DFT results

Task: estimate the PBEsol result for B$_{4}$Co$_{5}$NiSc$_{2}$ [No. 65] (remark: doubtful: the cell and its end members may not have kept one structure).
Answer: mixing enthalpy with respect to P6/mmm ScCo$_{3}$B$_{2}$ and P6/mmm ScNi$_{3}$B$_{2}$ -9.162 meV per atom